## c-silicon, Sn_{Si}–Si_{i} center, charge +1, spin 1/2, about Cs symmetry, nucleus: Si with 5 Si at 2.34 to 2.45 Å, 2.44 Å from the atom with the most spin
HSE06 results
remark: this charge is never the stable one; the isotropic part lacks core polarization
principal ²⁹Si hyperfine value (smallest in size): -42.9 MHz
principal ²⁹Si hyperfine value (middle in size): -44.6 MHz
principal ²⁹Si hyperfine value (largest in size): -52.9 MHz

## α-quartz silicon dioxide, B_{Si}–Mg_{Si} center, charge -2, spin 1/2, about C1 symmetry, nucleus: Si with 4 O at 1.59 to 1.63 Å, 3.09 Å from the atom with the most spin
HSE06 results
remark: the isotropic part lacks core polarization
principal ²⁹Si hyperfine value (smallest in size): 1.42 MHz
principal ²⁹Si hyperfine value (middle in size): 2.73 MHz
principal ²⁹Si hyperfine value (largest in size): 3.02 MHz

## 4H-silicon carbide (P63mc), Cr_{Si} defect, 4H polytype, charge -1, spin 3/2, on the quasi-cubic site of Si, about Cs symmetry, nucleus: Si with 4 C at 1.85 to 1.89 Å, 3.08 Å from the atom with the most spin, mean of 4 alike
HSE06 results
remark: the isotropic part lacks core polarization
principal ²⁹Si hyperfine value (smallest in size): -14.3 MHz
principal ²⁹Si hyperfine value (middle in size): -14.7 MHz
principal ²⁹Si hyperfine value (largest in size): -16.9 MHz

## beta-silicon nitride (P63/m), C_{N}–v_{N} center, charge +1, spin 1/2, on the N site with 3 Si at a mean 1.74 Å and the N site with 3 Si at a mean 1.74 Å, about C1 symmetry, nucleus: Si with 3 N at 1.73 to 1.75 Å and 1 C at 1.85 Å, 1.85 Å from the atom with the most spin
HSE06 results
remark: this charge is never the stable one; the isotropic part lacks core polarization
principal ²⁹Si hyperfine value (smallest in size): 33.7 MHz
principal ²⁹Si hyperfine value (middle in size): 35.8 MHz
principal ²⁹Si hyperfine value (largest in size): 37.4 MHz